| Crystal | Case | Method | Remark | Solution energy (taking up bixbyite Dy2O3 and giving off monoclinic HfO2) [eV per Dy] | Change on doping in the vacuum-level step (face near the dopants minus far face) [eV] |
|---|---|---|---|---|---|
| vacuum-separated HfO₂ (001) slab containing 6 cation layers and constructed from the monoclinic structure (space group P21/c) | bare 2×1 supercell of 53 Å² with 2 Dy substituting for Hf and 1 O vacancy, dopants in cation layer 2 from the surface | PBEsol on r²SCAN+rVV10 geometries | not checked against measurements; includes a lasting rearrangement of the host | 0.400 | 0.55 |